Simulation summary

* tantalum carbide (space group Fm-3m, #225), on the lattice of VC: PET-OMat-S (machine-learned potential) bulk modulus B_0 801 GPa [measured: unstrained TaC (rock salt, Fm-3m): bulk modulus = 283 GPa (single crystal, from measured single-crystal elastic constants)]
* CoMgO2 (space group P3m1, #156): GGA-PBE (remark: not the ground state) bulk modulus B_0 125 GPa
* BInNP (space group P3m1, #156): r²SCAN bulk modulus B_0 138 GPa
* PbTiO2Se (space group P4/mmm): vdW-DF-cx bulk modulus B_0 116 GPa